Computed values

[hybrid DFT (HSE06)] CsCoSbCl6 in P312: computed smallest valence-to-conduction band separation at the same k-point = 3.48 eV, computed E_gap with SO coupling = 3.46 eV
[hybrid DFT (HSE06)] Ba3TiTa2O9 in P-1, no. 2: computed smallest valence-to-conduction band separation at the same k-point = 0.66 eV
[hybrid DFT (HSE06)] GaPSe4 in P-42c, no. 112: computed smallest valence-to-conduction band separation at the same k-point = 2.47 eV, computed E_gap with SO coupling = 2.32 eV
[hybrid DFT (HSE06)] LiAgPdF6 in P-31c, no. 163: computed smallest valence-to-conduction band separation at the same k-point = 2.17 eV, computed E_gap with SO coupling = 2.13 eV
[hybrid DFT (HSE06)] Gd3AlS6 in Cmc21, no. 36: computed smallest valence-to-conduction band separation at the same k-point = 3.13 eV
[hybrid DFT (HSE06)] C10H12O2S4W in P-1, no. 2: computed smallest valence-to-conduction band separation at the same k-point = 1.87 eV, computed E_gap with SO coupling = 1.87 eV, computed Eg^dir (with SOC) = 1.87 eV
[hybrid DFT (HSE06)] BaMnP2O7 in P-1: computed smallest valence-to-conduction band separation at the same k-point = 5.61 eV
[GW (G₀W₀@r2SCAN)] RbBF4 (rubidium tetrafluoroborate) in Pnma, no. 62: computed smallest valence-to-conduction band separation at the same k-point = 13.49 eV, quasiparticle renormalization factor Z at the VBM = 0.84, Z_CBM = 0.91, computed E_gap with SO coupling = 13.46 eV, computed Eg^dir (with SOC) = 13.48 eV
[hybrid DFT (HSE06)] Na2Yb(CO3)2F in C2/c, no. 15: computed smallest valence-to-conduction band separation at the same k-point = 4.14 eV
[hybrid DFT (HSE06)] Tl3Cd2MnCl9 in P-3m1: computed smallest valence-to-conduction band separation at the same k-point = 3.48 eV, computed E_gap with SO coupling = 3.17 eV
[hybrid DFT (HSE06)] MgHgSe2 in P3m1, no. 156: computed smallest valence-to-conduction band separation at the same k-point = 1.11 eV, computed E_gap with SO coupling = 0.98 eV, computed Eg^dir (with SOC) = 0.98 eV
[hybrid DFT (HSE06)] C22H32N2O5 in P1, no. 1: computed smallest valence-to-conduction band separation at the same k-point = 5.53 eV, computed E_gap with SO coupling = 5.29 eV
[hybrid DFT (HSE06)] Rb2B10O14(OH)4·H2O in P-1: computed smallest valence-to-conduction band separation at the same k-point = 7.79 eV, computed E_gap with SO coupling = 7.73 eV
[hybrid DFT (HSE06)] double perovskite Ca2LaRuO6: computed smallest valence-to-conduction band separation at the same k-point = 2.86 eV
[r2SCAN+U+rVV10] Tl3WBr6 in P21/c, no. 14: computed smallest valence-to-conduction band separation at the same k-point = 2.77 eV, computed E_gap with SO coupling = 2.52 eV
[hybrid DFT (HSE06)] K7SrBi2B15O30 in R32, no. 155: computed smallest valence-to-conduction band separation at the same k-point = 5.28 eV, computed E_gap with SO coupling = 4.47 eV, computed Eg^dir (with SOC) = 4.47 eV
[hybrid DFT (HSE06)] Pb2O(CO3) in P212121: computed smallest valence-to-conduction band separation at the same k-point = 4.57 eV, computed E_gap with SO coupling = 4.21 eV, computed Eg^dir (with SOC) = 4.27 eV
[hybrid DFT (HSE06)] Mg5TeSe4 in I-4m2, no. 119: computed smallest valence-to-conduction band separation at the same k-point = 2.98 eV, computed E_gap with SO coupling = 2.73 eV, computed Eg^dir (with SOC) = 2.73 eV
[hybrid DFT (HSE06)] AgMgCr2O8 in C2/m, no. 12: computed smallest valence-to-conduction band separation at the same k-point = 1.96 eV
[hybrid DFT (HSE06)] Rh2Zr2O7 in Fd-3m, no. 227: computed smallest valence-to-conduction band separation at the same k-point = 3.25 eV, computed E_gap with SO coupling = 2.88 eV
[hybrid DFT (HSE06)] KTl4I5 in Immm: computed smallest valence-to-conduction band separation at the same k-point = 2.95 eV, computed E_gap with SO coupling = 2.52 eV, computed Eg^dir (with SOC) = 2.52 eV
[hybrid DFT (HSE06)] Ra3SiO5 in I4/mcm, no. 140: computed smallest valence-to-conduction band separation at the same k-point = 4.59 eV, computed E_gap with SO coupling = 4.47 eV, computed Eg^dir (with SOC) = 4.47 eV
[hybrid DFT (HSE06)] C14H14Cl2N2OZn in P-1: computed smallest valence-to-conduction band separation at the same k-point = 2.67 eV, computed E_gap with SO coupling = 2.65 eV
[hybrid DFT (HSE06)] Sr7CaRh2O12 in R32: computed smallest valence-to-conduction band separation at the same k-point = 1.48 eV
[hybrid DFT (HSE06)] C20H23N3O6S2 in P1: computed smallest valence-to-conduction band separation at the same k-point = 1.60 eV, computed E_gap with SO coupling = 1.50 eV
[DFT (r2SCAN)] CsMgInF6 in Imma: computed smallest valence-to-conduction band separation at the same k-point = 5.64 eV
[r2SCAN+rVV10] C7H6N4O4 in P-1: computed smallest valence-to-conduction band separation at the same k-point = 1.53 eV
[hybrid DFT (HSE06)] SrYCuTeSe2 in Cmcm, no. 63: computed smallest valence-to-conduction band separation at the same k-point = 1.65 eV, computed E_gap with SO coupling = 1.42 eV, computed Eg^dir (with SOC) = 1.53 eV
[hybrid DFT (HSE06)] Ba3P2 (barium phosphide) in P-3m1, no. 164: computed smallest valence-to-conduction band separation at the same k-point = 1.00 eV, computed E_gap with SO coupling = 0.82 eV
[hybrid DFT (HSE06)] K2AgPu3O12 in C2/m, no. 12: computed smallest valence-to-conduction band separation at the same k-point = 2.03 eV
[hybrid DFT (HSE06)] CuZnPdF6 in P-31c, no. 163: computed smallest valence-to-conduction band separation at the same k-point = 3.73 eV
[hybrid DFT (HSE06)] Sr2YCu3O6 in P4/mmm, no. 123: computed smallest valence-to-conduction band separation at the same k-point = 3.33 eV